Within SCAN+rVV10, ZnCdSi₂P₄ (I4̄, tetragonal) is found to have a directionally averaged hole effective mass (harmonic mean) of 0.374 m0. Within DFT-PBEsol, CaGa2Se4 (Cccm) is found to have a directionally averaged hole effective mass (harmonic mean) of 0.557 m0, a Hill shear modulus of 22.09 GPa, an E_VRH of 55.33 GPa, a frequency of the highest optical mode at Γ in the computed cell of 288.4 cm-1, a polycrystalline Poisson's ratio ν (Hill average) of 0.253 and an isotropic aggregate V_P of 3.725 km s⁻¹.